Calculated properties

DFT-r2SCAN gives oxygen vacancy (V_O) close to the interface between amorphous Al2O3 and amorphous SiO2 (1.2 angstroms inside the Al2O3 (amorphous) from interface 1) (remark: one site in one model; includes a wider rearrangement of the stack; an unsure charge correction; a lower structure may be missing; the same calculation in HSE06 missed its lab check) a (+2/0) charge transition level above the VBM of amorphous Al2O3 of 3.11 eV.